Computed values

Q: What does r²SCAN give for Ga5IrZr (P4/mmm)?
A: The 300 K lattice-scattering resistivity in the basal plane is 23.86 uOhm cm, the c-axis electron-phonon resistivity at 300 K is 58.94 uOhm cm, the λe-ph is 0.839 and the conduction-electron mean free path at 300 K is 4.608 nm.

Q: What does r²SCAN give for AgCa2Zn (P4/mmm)?
A: The 300 K lattice-scattering resistivity in the basal plane is 12.98 uOhm cm, the c-axis electron-phonon resistivity at 300 K is 14.19 uOhm cm, the λe-ph is 0.402 and the conduction-electron mean free path at 300 K is 7.832 nm.

Q: What does r²SCAN give for CaGa2Rh3 (P6/mmm) (at the lattice parameters of LaRh3Ga2)?
A: The 300 K lattice-scattering resistivity in the basal plane is 72.41 uOhm cm, the c-axis electron-phonon resistivity at 300 K is 8.400 uOhm cm, the λe-ph is 0.899 and the conduction-electron mean free path at 300 K is 7.158 nm.

Task: estimate the GGA-PBEsol result for Al2Au3Zn (P4/mmm) (at the lattice parameters of Ni3ZnAl2).
Answer: 300 K lattice-scattering resistivity in the basal plane 5.883 uOhm cm, c-axis electron-phonon resistivity at 300 K 7.175 uOhm cm, λe-ph 0.385 and conduction-electron mean free path at 300 K 21.36 nm